{"formula": "moly disilicide (MoSi2)", "sg": "I4/mmm", "case": "cleavage through a sheet of Zr on Mo sites in the (001) plane, C11b, Zr areal density 2.44 atoms/nm², i.e. 1 per 4 primitive cells of the cleavage plane, no net charge, cleavage between layers separated by 1.33 Å, symmetric Si termination", "xc": "RPBE on rescaled r²SCAN geometries", "remark": "not checked against measurements", "change in work of separation per Zr solute atom vs. the undoped crystal, without surface relaxation [eV]": -0.69, "σ_max of the rigid traction–separation curve (estimated at the r²SCAN peak position) [GPa]": 30.5, "relative change in cohesive strength vs. the pure crystal (estimated at the r2SCAN peak-stress separation) [%]": -5.2}
{"formula": "elemental rhodium (Rh)", "sg": "Fm-3m", "case": "cleavage through a sheet of Zr on Rh sites in the (111) plane, 4.0 Zr atoms/nm² (1 per 4 primitive surface cells), charge-neutral supercell, cleaved between atomic layers 2.19 Å apart", "xc": "RPBE on rescaled r²SCAN geometries", "remark": "not checked against measurements; may be of another magnetic state", "change in work of separation per Zr solute atom vs. the undoped crystal, without surface relaxation [eV]": 0.09, "σ_max of the rigid traction–separation curve (estimated at the r²SCAN peak position) [GPa]": 28.1, "relative change in cohesive strength vs. the pure crystal (estimated at the r2SCAN peak-stress separation) [%]": -5.6}
{"formula": "elemental ruthenium (Ru)", "sg": "P63/mmc", "case": "cleavage through a sheet of Zr on Ru sites in the (0001) plane, 3.95 Zr atoms/nm² (1 per 4 primitive surface cells), charge-neutral supercell, cleaved between atomic layers 2.13 Å apart", "xc": "PBEsol on rescaled r²SCAN geometries", "remark": "not checked against measurements", "change in work of separation per Zr solute atom vs. the undoped crystal, without surface relaxation [eV]": -0.75, "σ_max of the rigid traction–separation curve (estimated at the r²SCAN peak position) [GPa]": 37.7, "relative change in cohesive strength vs. the pure crystal (estimated at the r2SCAN peak-stress separation) [%]": -10.3}